{"formula": "rutile (TiO2)", "case": "hydrogen-hydrogen pair (H_i–H_i), charge 0, spin 1, about C1 symmetry, nucleus: Ti with 6 O at 1.98 to 2.04 Å, with the most spin", "xc": "r2SCAN on HSE06 geometries", "remark": "hardly checked against measurements for such a metal; the orbital term is left out, and may be large; in a test radical the isotropic part was over 25% off the all-electron value", "⁴⁷Ti anisotropic hyperfine coupling b (A∥ = a + 2b) [MHz]": 4.24}
{"formula": "CO2 adsorbed on Si-terminated Mo5Si3(110)", "xc": "detailed balance with unit sticking on rev-vdW-DF2", "remark": "this method missed its lab check on binding energies", "log10 of the desorption rate constant in s⁻¹ at 200 °C": 9.8, "log10 of the desorption rate constant in s⁻¹ at 300 °C": 10.9, "log10 of the desorption rate constant in s⁻¹ at 400 °C": 11.7}
{"formula": "β-Si3N4(0001) (6.0 NH2/nm², 6.0 NH/nm²)", "case": "Ti atom (in C6H23HfN6Ti; bonded to 5 N) of the adsorbed product of the step Hf-N-H* + Ti(NMe2)4 → Hf-N-Ti(NMe2)3* + HNMe2 (earlier: HfCl4 binds at N-H and loses Cl as HCl, then NH3 replaces the grafted group's Cl with NH2, releasing HCl (three times)), adsorbed at a surface density of 0.67 × 10¹⁴ per cm²", "xc": "PBEsol ΔSCF on r2SCAN+rVV10 geometries", "remark": "its lab check passed, but had no case like this; its calibration, in a metal, may not carry over; the product may have lower forms; less sure for a transition metal in a compound", "Ti 2p3/2 binding energy (referenced to the vacuum level of the adsorbate-free surface, calibrated to one measured line) [eV]": 458.79}
{"formula": "rock salt GaN with Sc on 50% of the cation sites", "case": "stress-free, one quasi-random Ga24Sc24N48 cell", "xc": "LDA", "lattice parameter a [angstrom]": 4.319}